Calculated properties

Q: What does r2SCAN meta-GGA give for La₄CuSb₄ [P4₂/nmc]?
A: The net spin moment is 0.00 μB per atom.

Q: What does r2SCAN meta-GGA give for NiCu₄Al [P6̄]?
A: The net spin moment is 0.00 μB per atom.

Task: estimate the r2SCAN+rVV10 result for Bi₂SeS₂ [Pnma].
Answer: net spin moment 0.00 μB per atom

Task: estimate the r2SCAN meta-GGA result for Sc₅Ru₄Ga [Cmmm].
Answer: net spin moment 0.00 μB per atom

Task: estimate the r2SCAN meta-GGA result for OsRh₂Ir₃ [Cmmm].
Answer: net spin moment 0.00 μB per atom

Q: What does r2SCAN+U give for Ac4FeGa3O12 [R-3c]?
A: The net spin moment is 0.00 μB per atom.

Q: What does r2SCAN+rVV10 give for LiYC₆Te₂ [P2₁/m]?
A: The net spin moment is 0.00 μB per atom.

Q: What does r2SCAN meta-GGA give for YCu3Au2 [R3m]?
A: The net spin moment is 0.00 μB per atom.

Task: estimate the r2SCAN+rVV10 result for Sr₄Sb₂Te [I4̄2d].
Answer: net spin moment 0.00 μB per atom

Q: What does r2SCAN meta-GGA give for SrPtTe [P2₁3]?
A: The net spin moment is 0.00 μB per atom.

Q: What does r2SCAN meta-GGA give for La₂Al₂O [Fd3̄m]?
A: The net spin moment is 0.00 μB per atom.

Task: estimate the r2SCAN meta-GGA result for HfSiS₄ [C2/m].
Answer: net spin moment 0.00 μB per atom

Q: What does r2SCAN meta-GGA give for hafnium oxysulfide [P2₁3]?
A: The net spin moment is 0.00 μB per atom.

Q: What does r2SCAN+rVV10 give for Ba₂(O₂)₅ [C2/m] (remark: the magnetic order is undecided)?
A: The net spin moment is 0.25 μB per atom.

Q: What does r2SCAN+U+rVV10 give for Co₈AlTi₃TcSi₁₆O₅₁ [P1] (remark: the magnetic order is undecided)?
A: The net spin moment is 0.23 μB per atom.

Task: estimate the r2SCAN meta-GGA result for SrCdB₂O₅ [P2₁/c].
Answer: net spin moment 0.00 μB per atom